Calculated properties

With DFT-r2SCAN, we obtain for Nb4V2Si3C3 (C2/c) a mean Bader charge (Nb) of 1.37 e, a mean Bader charge (V) of 1.23 e, a mean Bader charge (Si) of -0.86 e and a mean Bader charge (C) of -1.80 e.
With r2SCAN+rVV10, we obtain for triclinic C4H10BaN8O6 (P-1) a mean Bader charge (Ba) of 1.70 e, a mean Bader charge (C) of 1.45 e, a mean Bader charge (O) of -1.28 e, a mean Bader charge (N) of -0.64 e and a mean Bader charge (H) of 0.53 e.
With DFT-r2SCAN, we obtain for Mg3CuSi2 (Pnma) a mean Bader charge (Mg) of 1.58 e, a mean Bader charge (Cu) of -1.11 e and a mean Bader charge (Si) of -1.81 e.
Calculations on cubic Ca6Ge2N (Fm-3m) with DFT-r2SCAN yield a mean Bader charge (Ca) of 1.27 e, a mean Bader charge (Ge) of -2.56 e and a mean Bader charge (N) of -2.00 e.
With r2SCAN+U, we obtain for tetragonal FeTlRb2O4 (I-4) a mean Bader charge (Rb) of 0.85 e, a mean Bader charge (Tl) of 1.43 e, a mean Bader charge (Fe) of 1.78 e and a mean Bader charge (O) of -1.23 e.
With r2SCAN+rVV10, we obtain for orthorhombic Bi2Te3 (bismuth telluride) (Pnma) a mean Bader charge (Bi) of 0.77 e and a mean Bader charge (Te) of -0.51 e.
Calculations on tetragonal Pd5MgSc4 (P4/mmm) with DFT-r2SCAN yield a mean Bader charge (Sc) of 1.60 e, a mean Bader charge (Mg) of 1.57 e and a mean Bader charge (Pd) of -1.60 e.
With r2SCAN+U, we obtain for triclinic NiSeO2 (P1) a mean Bader charge (Ni) of 1.17 e, a mean Bader charge (Se) of 1.09 e and a mean Bader charge (O) of -1.13 e.
Calculations on BaScPd2Ga2 (P-3m1) with DFT-r2SCAN yield a mean Bader charge (Ba) of 1.25 e, a mean Bader charge (Sc) of 1.59 e, a mean Bader charge (Pd) of -1.21 e and a mean Bader charge (Ga) of -0.21 e.
With DFT-r2SCAN, we obtain for orthorhombic Al3Au5Sr2 (Ibam) a mean Bader charge (Sr) of 1.45 e, a mean Bader charge (Au) of -1.56 e and a mean Bader charge (Al) of 1.63 e.
Calculations on hexagonal RhNi3Ti3 (P63/m) with DFT-r2SCAN yield a mean Bader charge (Ti) of 1.34 e, a mean Bader charge (Ni) of -0.69 e and a mean Bader charge (Rh) of -1.94 e.
With DFT-r2SCAN, we obtain for NiRh5Zn6 (Immm) a mean Bader charge (Ni) of -0.09 e, a mean Bader charge (Rh) of -0.50 e and a mean Bader charge (Zn) of 0.43 e.